Simulation summary

At the MACE-MPA-0 (machine-learned potential) level, BaGeF6 (space group R-3m) (+1.6% biaxial strain in the (0001) plane) shows a lowest optical phonon frequency at Γ (imaginary shown as negative) of 42.60 cm^-1.
According to DFT-PBE, tetragonal scandium orthotantalate (ScTaO₄) (space group P-4m2) (using the YTaO₄ cell parameters) (remark: doubtful) has a harmonic mean of the directional hole effective masses of 1.781 m0.
In the lab, unstrained TiO2 (rutile, P42/mnm) shows a smallest direct gap of 3.2 eV. According to GW (G₀W₀@PBE), rutile TiO2 (space group P42/mnm) (-3% biaxial strain in the (001) plane, other dimensions held) has a calculated direct band gap of 3.376 eV.
According to PBE0@PBE, monoclinic Ga₄Se₃S (space group Pm) has a calculated direct band gap of 2.423 eV.